Within r2SCAN-D4//ωB97X-D3(BJ), the gas-phase dissociative ionization e⁻ + Ge(NHMe)4 → Ge(NHMe)3⁺ + NHMe + 2 e⁻ (remark: not checked against measurements) is found to have a thermodynamic threshold (T = 0 K) of 8.87 eV.
Within PBE0-D3(BJ)//ωB97X-D3(BJ), the gas-phase dissociative ionization e⁻ + SiHCl → SiCl + H⁺ + 2 e⁻ (remark: not checked against measurements) is found to have a thermodynamic threshold (T = 0 K) of 16.58 eV.